monoclinic Al6AsSb5 in #8, point defect V_Al^{0} (site 1 of 6), relative to the pure elements, supercell of 48 atoms / r²SCAN (remark: doubtful) / defect formation enthalpy ΔH_f 2.98 eV
triclinic ordered Sn0.0625Ge0.6875Si0.25 in #1, point defect V_Si^{0} (site 1 of 4), relative to the pure elements, supercell of 32 atoms / HSE06 (remark: doubtful: it includes the strain energy of another functional's geometry) / defect formation enthalpy ΔH_f 3.00 eV
cubic ScCu4Al in #216, point defect Cu_Sc^{0}, relative to the pure elements, supercell of 24 atoms / r²SCAN / defect formation enthalpy ΔH_f 2.10 eV
Sr3CaSn4O12 in Pm, neutral O vacancy (site 2 of 8), 40-atom cell, from the pure elements / vdW-DF2 (remark: doubtful: it includes the strain energy of another functional's geometry) / defect formation enthalpy ΔH_f 4.35 eV
monoclinic TaMoCuAl8 in #8, point defect V_Al^{0} (next to 8 Al, 2 Cu and 2 Ta), relative to the pure elements, supercell of 33 atoms / HSE06 (remark: doubtful: it includes the strain energy of another functional's geometry) / defect formation enthalpy ΔH_f 1.73 eV
Ba2V5O9 in P4/mmm, neutral Ba vacancy, 32-atom cell, from the pure elements / LDA (remark: doubtful: it includes the strain energy of another functional's geometry) / defect formation enthalpy ΔH_f 6.18 eV
orthorhombic MnFe5Pd2 in #47, point defect V_Pd^{0}, relative to the pure elements, supercell of 32 atoms / PBEsol / defect formation enthalpy ΔH_f 1.84 eV
cubic ZrRh2Cu in #225, point defect V_Zr^{0}, relative to the pure elements, supercell of 32 atoms / r²SCAN / defect formation enthalpy ΔH_f 4.46 eV
CrPt2Al in P4/mmm, neutral Cr-on-Pt antisite, 32-atom cell, from the pure elements / r²SCAN (remark: doubtful: the run may have ended in a false, metastable or unconverged electronic or spin state) / defect formation enthalpy ΔH_f 1.85 eV
tetragonal CaAu6Si2 in #123, point defect Si_Au^{0} (8-fold site), relative to the pure elements, supercell of 36 atoms / PBEsol / defect formation enthalpy ΔH_f 0.49 eV
hexagonal Ti4InGeC2 in #187, point defect V_In^{0}, relative to the pure elements, supercell of 32 atoms / r²SCAN+rVV10 / defect formation enthalpy ΔH_f 2.65 eV
monoclinic copper diphosphide (CuP2) in #14, point defect H_i^{0}, Cu-rich limit, 24-atom supercell / rev-vdW-DF2 (remark: doubtful: it includes the strain energy of another functional's geometry) / defect formation enthalpy ΔH_f 1.42 eV
monoclinic MgCdZnO3 in #12, point defect Zn_Cd^{0}, relative to the pure elements, supercell of 36 atoms / vdW-DF3-opt1 (remark: doubtful: it includes the strain energy of another functional's geometry) / defect formation enthalpy ΔH_f -0.70 eV
cubic Ti2WNi in #225, point defect Ni_W^{0}, relative to the pure elements, supercell of 32 atoms / PET-OMat-S (machine-learned potential) / defect formation enthalpy ΔH_f -1.08 eV
trigonal LuPdSn in #157, point defect Lu_i^{0}, relative to the pure elements, supercell of 27 atoms / PBEsol / defect formation enthalpy ΔH_f 4.04 eV
monoclinic ordered CaSn0.5Ge0.5Se2 in #10, point defect Li_i^{0}, relative to the pure elements, supercell of 32 atoms / r²SCAN / defect formation enthalpy ΔH_f 0.05 eV